surface-hydroxylated m-ZrO2(-111) (4.5 OH_br/nm²), surface Zr atom (bonded to 6 O, and to N of the adsorbate; 1.5 Å below the adsorbate-free surface's top heavy atom) beside intact adsorbed SiMe2(NMe2)2, coverage 0.75 per nm²
functional: PBEsol ΔSCF on r2SCAN+rVV10 geometries
remark: its lab check passed, but had no case like this; its calibration, in a metal, may not carry over; a bond of the surface opens; less sure for a transition metal in a compound
core-level Zr 3d5/2 binding energy (from the vacuum level of the adsorbate-free surface, calibrated to one measured line): 185.64 eV